First-principles data

r²SCAN predicts that the Ta-Co-Zn compound TaCo2Zn (Fm-3m) has a largest atomic moment of 1.27 μB, a magnetisation of 0.00 T, a size of the spin polarisation at Fermi level of 0.00 % and a lead of parallel spins over the best other order of -72 meV per magnetic atom. r2SCAN+U predicts that Ca4Mg3FeSi8O24 (P1) (remark: the magnetic order is undecided) has a largest atomic moment of 3.45 μB, a magnetisation of 0.11 T and a lead of parallel spins over the best other order of -1 meV per magnetic atom. r²SCAN gives the V-Fe-Sn compound VFeSn (Cm) a largest atomic moment of 2.46 μB, a magnetisation of 0.00 T and a size of the spin polarisation at Fermi level of 0.00 %. r²SCAN gives TaW2Mn4B4 (I4/mmm) a largest atomic moment of 1.90 μB, a magnetisation of 0.78 T, a size of the spin polarisation at Fermi level of 36 % and a lead of parallel spins over the best other order of 7.3 meV per magnetic atom. r2SCAN+rVV10 predicts that CrP2N5 (C2/m) has a largest atomic moment of 2.76 μB, a magnetisation of 0.00 T and a lead of parallel spins over the best other order of -167 meV per magnetic atom. r²SCAN gives the chromium silicide Cr2Si (Pnma) a largest atomic moment of 2.78 μB, a magnetisation of 0.01 T and a size of the spin polarisation at Fermi level of 60 %. r²SCAN gives the yttrium cobalt manganese oxide Y2CoMn3O8 (Pm) a largest atomic moment of 3.89 μB, a magnetisation of 0.00 T and a lead of parallel spins over the best other order of -57.3 meV per magnetic atom. r2SCAN+rVV10 gives Cr2SiOSe4 (R3m) (remark: the magnetic order is undecided) a largest atomic moment of 2.98 μB, a magnetisation of 0.41 T, a size of the spin polarisation at Fermi level of 62 % and a lead of parallel spins over the best other order of 0.0 meV per magnetic atom. r²SCAN gives the calcium manganese germanide CaMn3Ge (P6/mmm) a largest atomic moment of 3.45 μB, a magnetisation of 0.00 T, a size of the spin polarisation at Fermi level of 0.00 % and a lead of parallel spins over the best other order of -441 meV per magnetic atom. r²SCAN predicts that Ti2(CN2)3 (P6322) has a largest atomic moment of 0.72 μB, a magnetisation of 0.18 T and a lead of parallel spins over the best other order of 18 meV per magnetic atom. r²SCAN predicts that the titanium niobium antimonide Ti3Nb2Sb (C222) (remark: the magnetic order is undecided) has a largest atomic moment of 0.73 μB, a magnetisation of 0.00 T, a size of the spin polarisation at Fermi level of 0.00 % and a lead of parallel spins over the best other order of -3 meV per magnetic atom. r²SCAN predicts that Ni3MoO6 (R3) has a largest atomic moment of 1.57 μB, a magnetisation of 0.00 T and a lead of parallel spins over the best other order of -17 meV per magnetic atom. GGA-PBEsol predicts that Zr2FeN (P63/mmc) has a largest atomic moment of 1.23 μB, a magnetisation of 0.17 T, a size of the spin polarisation at Fermi level of 7 % and a lead of parallel spins over the best other order of 7 meV per magnetic atom. r²SCAN predicts that Fe6TeO12 (R-3) has a largest atomic moment of 3.64 μB, a magnetisation of 0.00 T and a lead of parallel spins over the best other order of -274.2 meV per magnetic atom. r2SCAN+rVV10 gives the aluminum zirconium molybdenum sulfide AlZrMoS5 (P1) (remark: the magnetic order is undecided) a largest atomic moment of 0.25 μB, a magnetisation of 0.00 T, a size of the spin polarisation at Fermi level of 52 % and a lead of parallel spins over the best other order of 0.0 meV per magnetic atom. r2SCAN+rVV10 predicts that CoSiTe4 (Cmcm) (remark: the magnetic order is undecided) has a largest atomic moment of 0.44 μB, a magnetisation of 0.02 T, a size of the spin polarisation at Fermi level of 47 % and a lead of parallel spins over the best other order of 2.3 meV per magnetic atom. HSE gives the nickel titanium niobium nitride NiTi2NbN5 (Cm) a largest atomic moment of 1.55 μB, a magnetisation of 0.00 T and a lead of parallel spins over the best other order of -20 meV per magnetic atom. r2SCAN+rVV10 predicts that the titanium tungsten oxide Ti2WO7 (P1) (remark: the magnetic order is undecided) has a largest atomic moment of 0.09 μB, a magnetisation of 0.00 T, a size of the spin polarisation at Fermi level of 67 % and a lead of parallel spins over the best other order of 2 meV per magnetic atom. r2SCAN+U+rVV10 gives the yttrium bismuth nickel oxide Y2BiNiO6 (P-1) (remark: the magnetic order is undecided) a largest atomic moment of 1.68 μB, a magnetisation of 0.17 T, a size of the spin polarisation at Fermi level of 27 % and a lead of parallel spins over the best other order of 0.0 meV per magnetic atom. r2SCAN+rVV10 gives the chromium tantalum niobium sulfide CrTa8Nb7S8 (P4mm) a largest atomic moment of 3.15 μB, a magnetisation of 0.00 T, a size of the spin polarisation at Fermi level of 0.00 % and a lead of parallel spins over the best other order of -17.7 meV per magnetic atom. r2SCAN+rVV10 predicts that RuVO5 (P21/c) has a largest atomic moment of 0.96 μB and a lead of parallel spins over the best other order of -118 meV per magnetic atom. r2SCAN+U gives Nd2Cu2O5 (P42/m) (remark: 4f moments left out) a largest atomic moment of 0.60 μB, a magnetisation of 0.00 T and a lead of parallel spins over the best other order of -24 meV per magnetic atom. r²SCAN predicts that Th5FePd14 (C2/m) (remark: the magnetic order is undecided) has a largest atomic moment of 2.28 μB, a magnetisation of 0.04 T, a size of the spin polarisation at Fermi level of 2 % and a lead of parallel spins over the best other order of 2 meV per magnetic atom. r²SCAN gives the Y-Fe-Ga compound YFe4Ga8 (I4/mmm) (remark: the magnetic order is undecided) a largest atomic moment of 2.34 μB, a magnetisation of 0.00 T, a size of the spin polarisation at Fermi level of 0.00 % and a lead of parallel spins over the best other order of -3.8 meV per magnetic atom. DFT-LDA gives ZrNb3Mn4Si4 (P-62m) (remark: the magnetic order is undecided) a largest atomic moment of 0.91 μB, a magnetisation of 0.00 T, a size of the spin polarisation at Fermi level of 1 % and a lead of parallel spins over the best other order of -18 meV per magnetic atom. r²SCAN gives the Sc-Nb-Mn-Be compound ScNb3Mn4Be4 (Pmm2) a largest atomic moment of 2.85 μB, a magnetisation of 0.00 T and a size of the spin polarisation at Fermi level of 0.00 %. r²SCAN predicts that CrSe (chromium(II) selenide) (P4_2/mmc) has a largest atomic moment of 3.54 μB, a magnetisation of 0.98 T and a lead of parallel spins over the best other order of 5.5 meV per magnetic atom. When CrSe (phase not stated) is measured, the ordered moment is 2.9 μB (for Cr, in the basal plane, only the component perpendicular to c; non-collinear umbrella structure, total moment is larger, neutron diffraction). r2SCAN+U gives BaCa2CuFe2O7 (P4/mmm) a largest atomic moment of 3.77 μB, a magnetisation of 0.00 T and a lead of parallel spins over the best other order of -316 meV per magnetic atom. r²SCAN gives Mn2Ti3N5 (C2/m) a largest atomic moment of 3.64 μB, a magnetisation of 0.00 T, a size of the spin polarisation at Fermi level of 0.00 % and a lead of parallel spins over the best other order of -94 meV per magnetic atom. r2SCAN+U gives Li2V(PO4)F2 (Pna2_1) (remark: the magnetic order is undecided) a largest atomic moment of 1.50 μB, a magnetisation of 0.22 T and a lead of parallel spins over the best other order of 0.0 meV per magnetic atom. r²SCAN predicts that the gallium ruthenium oxide Ga2RuO5 (Pc) has a largest atomic moment of 1.00 μB, a magnetisation of 0.00 T and a lead of parallel spins over the best other order of -69 meV per magnetic atom. r2SCAN+rVV10 gives Fe2SBr2 (C2/m) a largest atomic moment of 3.54 μB, a magnetisation of 0.00 T, a size of the spin polarisation at Fermi level of 0.00 % and a lead of parallel spins over the best other order of -67 meV per magnetic atom.